triclinic Al17 Ca46 Sc3 (space group P1, #1); r2SCAN; maximum magnetic moment on an individual atom 0.43 μ_B; J_s 0.00 T; magnitude of the spin polarisation P at the Fermi energy 0.00 %
tetragonal Bi1 Na1 Ti1 (space group I4/mmm, #139); r2SCAN+rVV10 (remark: the magnetic order is undecided); maximum magnetic moment on an individual atom 1.13 μ_B; J_s 0.21 T; magnitude of the spin polarisation P at the Fermi energy 66 %
TcSi23O48 (space group C2); r2SCAN (remark: the magnetic order is undecided); maximum magnetic moment on an individual atom 1.50 μ_B; J_s 0.04 T; ferromagnetic stabilization energy relative to the lowest competing magnetic order 0.0 meV per magnetic atom
tetragonal As2 Eu1 Ni2 (space group P4/nmm, #129); r2SCAN; maximum magnetic moment on an individual atom 6.70 μ_B; J_s 0.00 T; magnitude of the spin polarisation P at the Fermi energy 0.00 %; ferromagnetic stabilization energy relative to the lowest competing magnetic order -11 meV per magnetic atom
NaNi7Mo8O32 (space group P1); r2SCAN; maximum magnetic moment on an individual atom 1.62 μ_B; J_s 0.11 T; ferromagnetic stabilization energy relative to the lowest competing magnetic order -6 meV per magnetic atom
Fe4Pd7Ga (space group Pmmm); r2SCAN (remark: the magnetic order is undecided); maximum magnetic moment on an individual atom 3.42 μ_B; J_s 0.00 T; magnitude of the spin polarisation P at the Fermi energy 0.00 %; ferromagnetic stabilization energy relative to the lowest competing magnetic order -1 meV per magnetic atom
orthorhombic Al2 Nb3 Si2 U2 (space group Pnma, #62); r2SCAN (remark: the magnetic order is undecided); maximum magnetic moment on an individual atom 2.03 μ_B; J_s 0.00 T; magnitude of the spin polarisation P at the Fermi energy 0.00 %; ferromagnetic stabilization energy relative to the lowest competing magnetic order -13 meV per magnetic atom
cubic As2 Mn1 (space group Pa-3, #205); r2SCAN; maximum magnetic moment on an individual atom 3.34 μ_B; J_s 0.63 T; magnitude of the spin polarisation P at the Fermi energy 72 %; ferromagnetic stabilization energy relative to the lowest competing magnetic order 30 meV per magnetic atom